Calculated properties

Calculations on ordered Sn0.625Si0.375 (space group Cm) with DFT (PBEsol) yield a formation energy of 0.13 eV/atom.
With HSE06 hybrid DFT, we obtain for BaZrAs2 (space group P63/mmc) a bulk modulus of 68 GPa.
With HSE06 hybrid DFT, we obtain for CsBeP (space group P63/mmc) a calculated smallest direct gap of 1.359 eV.
Calculations on Nb3V3Al2 (space group I4mm) with r2SCAN+rVV10 yield a calculated band gap of 0.00 eV.
With HSE03, we obtain for IrRu7 (space group Fm-3m) a calculated band gap of 0.00 eV.
Calculations on Y3GaSe2 (space group Immm) (-2% biaxial strain in the (001) plane) with HSE06 hybrid DFT yield a calculated band gap of 0.00 eV.
Calculations on BaCa2SeO6 (space group R-3) (-1% biaxial strain in the (0001) plane) with PET-OMat-S (machine-learned potential) yield a lowest optical phonon at the zone centre (negative if imaginary) of 120.9 cm⁻¹.
With HISS, we obtain for ordered In0.2Ga0.2Al0.6N (space group R3m) a calculated smallest direct gap of 2.994 eV.
With evGW0@PBEsol, we obtain for ordered Rb0.5Na0.5ZnAs (space group P-3m1) a calculated smallest direct gap of 1.018 eV.
With HSE06 hybrid DFT, we obtain for sphalerite-type CdSe (+2% biaxial strain in the (110) plane, other dimensions held) a calculated band gap of 1.35 eV. In experiments on unstrained CdSe (zincblende, F-43m), the band gap is 1.7 eV (300 K).
Calculations on KSrSb (space group P4/nmm) (on the lattice of KCaSb) with r2SCAN0 yield a calculated band gap of 2.87 eV.
Calculations on TiAl5 (space group P6322) with PBEsol+SOC yield a magnetic moment of 0.16 μB/atom.